{"compound": "Ir₃Fe₃Pd", "space_group": "#63", "method": "TM", "net magnetic moment [μB/atom]": 0.00}
{"compound": "ordered GaSe₀.₇₅S₀.₂₅", "space_group": "#186", "system": "P = 6 GPa", "method": "DFT-LDA", "mean electron effective mass [m_e]": 0.33}
{"compound": "ReNi₇", "space_group": "#187", "method": "r2SCAN meta-GGA", "density of states within about 0.2 eV of the Fermi level [states/eV per atom]": 1.348}
{"compound": "L10 titanium aluminide", "system": "-0.5% [001] uniaxial strain", "method": "r2SCAN meta-GGA", "volume [Å³/atom]": 16.0}
{"compound": "MnLi₂SiTe₄", "space_group": "#121", "method": "TASK", "mean electron effective mass [m_e]": 0.85}
{"compound": "HoAs2O4I", "space_group": "P4/mmm", "method": "DFT (PBEsol)", "density [g/cm³]": 6.984, "mean distance to the nearest neighbour [Å]": 2.243, "lattice constant a [Å]": 3.669, "lattice constant c [Å]": 8.933, "mean distance from the As site to its 4 nearest neighbours [Å]": 2.043}
{"compound": "In₅AlN₄P₂", "space_group": "#156", "system": "-1% [112̄0] uniaxial strain", "method": "AM05", "calculated band gap [eV]": 0.00}
{"compound": "CaYSeS", "space_group": "#99", "method": "SevenNet-0 (machine-learned potential)", "bulk modulus [GPa]": 66}